First-principles data

- Ca5Rh2Zn5 (C2/m, no. 12): r²SCAN interband ε2 (3 eV) 7.6, interband ε2 (5 eV) 3.0
- Pd8SbSe2 (C2/m, no. 12): r²SCAN interband ε2 (3 eV) 11, interband ε2 (5 eV) 5.3
- Nb2Cr3Ga (R-3m, no. 166): r²SCAN interband ε2 (0.5 eV) 77, interband ε2 (0.75 eV) 59, interband ε2 (1 eV) 55, interband ε2 (1.25 eV) 45, interband ε2 (1.5 eV) 38, interband ε2 (2 eV) 32
- Cu2AuSiSe4 (I-42m, no. 121): r²SCAN interband ε2 (3 eV) 3.7, interband ε2 (5 eV) 7.2
- Y2Rh4Ga3Ge (P-4m2): r²SCAN interband ε2 (0.5 eV) 68, interband ε2 (0.75 eV) 42, interband ε2 (1 eV) 43, interband ε2 (1.25 eV) 31, interband ε2 (1.5 eV) 22, interband ε2 (2 eV) 15
- CaPd3Rh4O12 (Im-3): r²SCAN interband ε2 (0.5 eV) 26, interband ε2 (0.75 eV) 10, interband ε2 (1 eV) 4.5, interband ε2 (1.25 eV) 2.9, interband ε2 (1.5 eV) 4.4, interband ε2 (2 eV) 7.6
- TiFeNiPt (Pmmm): r²SCAN interband ε2 (0.5 eV) 29, interband ε2 (0.75 eV) 25, interband ε2 (1 eV) 20, interband ε2 (1.25 eV) 27, interband ε2 (1.5 eV) 37, interband ε2 (2 eV) 51
- YSi3 (I4/mmm): r²SCAN interband ε2 (3 eV) 25, interband ε2 (5 eV) 8.7
- VNiAl2 (P4/mmm, no. 123): r²SCAN interband ε2 (0.5 eV) 26, interband ε2 (0.75 eV) 35, interband ε2 (1 eV) 24, interband ε2 (1.25 eV) 20, interband ε2 (1.5 eV) 22, interband ε2 (2 eV) 16
- Dy3Cu4Si4 (Immm): r²SCAN interband ε2 (0.5 eV) 36, interband ε2 (0.75 eV) 18, interband ε2 (1 eV) 16, interband ε2 (1.25 eV) 16, interband ε2 (1.5 eV) 18, interband ε2 (2 eV) 18
- Nb3W4Mo4 (C2/m, no. 12): r²SCAN interband ε2 (3 eV) 21, interband ε2 (5 eV) 24
- CaPdAlGe2 (I-4m2, no. 119): r²SCAN interband ε2 (0.5 eV) 9.9, interband ε2 (0.75 eV) 10, interband ε2 (1 eV) 13, interband ε2 (1.25 eV) 15, interband ε2 (1.5 eV) 18, interband ε2 (2 eV) 17
- Ca3AuAl3Si2 (P-62m, no. 189): r²SCAN interband ε2 (3 eV) 18, interband ε2 (5 eV) 6.3
- Ba2SrPt2 (P4/mbm, no. 127): r²SCAN interband ε2 (0.5 eV) 29, interband ε2 (0.75 eV) 22, interband ε2 (1 eV) 20, interband ε2 (1.25 eV) 14, interband ε2 (1.5 eV) 13, interband ε2 (2 eV) 9.0
- Zr5CuBi3 (P63/mcm): r²SCAN interband ε2 (3 eV) 14, interband ε2 (5 eV) 13
- Sr5Ge5Si2 (C2/m): r²SCAN interband ε2 (0.5 eV) 27, interband ε2 (0.75 eV) 18, interband ε2 (1 eV) 13, interband ε2 (1.25 eV) 11, interband ε2 (1.5 eV) 15, interband ε2 (2 eV) 14